At the harmonic transition-state theory on rev-vdW-DF2 level, N(CH3)2(ads) → CH3NCH2(ads) + H(ads) on Si-terminated NbSi2(10-12) (remark: this method missed its lab check on barriers) shows a lg(k_fwd/s⁻¹) at 200 °C of 0.0, a lg(k_fwd/s⁻¹) at 300 °C of 2.3, a lg(k_fwd/s⁻¹) at 400 °C of 3.9 and a log10 of the reverse rate constant in s⁻¹ at 300 °C, per site at unit coverages of 3.8.
At the r2SCAN+rVV10 level, SiH2 on partially silylated alpha-cristobalite SiO2(101) with 2.4 OSiMe3 and 2.4 OH per nm² (molecular adsorption, coverage 0.61 nm⁻²) (remark: not checked against measurements; distant slab atoms move, so it may depend on the cell's size; one of several forms of this termination; at best metastable, as a reacted form is lower in r2SCAN+rVV10) shows an E_ads (negative for stable adsorption) of -1.14 eV.
According to HSE06 + Boltzmann transport with a constant mean free path, ScCuSi (Pnma, No. 62) (geometry optimized at the r²SCAN level, axis convention b < a < c) (remark: the same calculation in r2SCAN missed its lab check) has a Hall carrier density at 295 K from the absolute value of the average Hall coefficient of 0.704 ×10²² cm⁻³ and a Hall mobility μ_H at 295 K per nanometer of mean free path of 1.96 cm²/Vs.
At the HSE06 on r2SCAN geometries level, an O atom (bonded to 3 Ga; 3.42 Å from the defect) at an O vacancy holding two H (charge +2; as one H on metal and a hydroxyl; the missing O was bonded to 1 In and 2 Ga; nearest metals Ga at 1.6 Å, In at 2.1 Å, Ga at 2.7 Å, Ga at 3.0 Å and In at 3.2 Å) in non-crystalline In-Ga oxide of metal composition In:Ga = 1:1 (remark: such values missed their lab check; a learned potential made the glass) shows an electric quadrupole coupling constant C_Q of the O-17 nucleus of 5.57 MHz.
According to DFT-r2SCAN, an O atom (bonded to 2 In and 1 Zn; to 3 In and 1 Zn without the defect; 3.46 Å from the defect) at an O vacancy (charge +2; the missing O was bonded to 1 In and 3 Zn; nearest metals Zn at 2.0 Å, In at 2.2 Å, Zn at 2.4 Å, Zn at 2.7 Å and Zn at 3.3 Å) in amorphous InGaZnO4 (remark: such values missed their lab check; a learned potential made the glass; includes a lasting rearrangement of the glass) has an electric quadrupole coupling constant C_Q of the O-17 nucleus of 4.10 MHz and an electric field gradient asymmetry parameter of 0.69.
According to r2SCAN+rVV10//rev-vdW-DF2, Co(CO)3(NO) on Co(0001) (remark: the same calculation in rev-vdW-DF2 missed its lab check; a ligand is bound by another atom than usual; some starts fell apart, so it may be short-lived) has an adsorption energy (negative values indicate binding) of -2.85 eV and an E_f [Co(s)/CH4(g)/H2O(g)/NH3(g)/H2(g) references] of 7.21 eV.
At the r2SCAN on r2SCAN+rVV10 geometries level, a surface Mo atom (bonded to 10 Mo, and to O of the adsorbate; 0.1 Å above the adsorbate-free surface's top heavy atom; one of 2 alike) beside reacted MoOCl4 (split into ClMoO (on Mo) and 3 × Cl (on Mo)) on bare (110)-oriented molybdenum surface (surface coverage 0.89 nm⁻²) (remark: other products may be lower) shows a Bader effective charge of molybdenum in the ground state of 0.30 e, a Q_Bader of Mo (final state, incl. core-hole charge) of -0.15 e and a difference between the highest and lowest initial-state Mo 3d5/2 shifts of like atoms of 0.09 eV.
According to transition-state theory on r2SCAN+rVV10, the reaction Ru(dmpd)2 → C14H21Ru* + H* (by C-H scission; Ru(dmpd)2 = bis(2,4-dimethylpentadienyl)ruthenium) at a full inhibitor layer of bis(dimethylamino)dimethylsilane (bound by SiMe2(NMe2)2 → SiC6H17N2* + ½ H2; 1.9 per nm²) on bare Ru(0001) (1.57 nm² cell, gas at 10 Pa) (remark: not checked against measurements; the inhibitors move aside, over an unknown barrier; with estimated vibrations) has an Arrhenius activation energy for reaction from the adsorbed state (250 °C) of 1.87 eV, a log10 of the pre-exponential factor for the reaction from the adsorbed state in s⁻¹ at 250 °C of 12.3, a log10(k/s⁻¹) from the adsorbed state at 250 °C of -5.7 and a log10 of the reaction probability per surface collision at 250 °C of -18.0.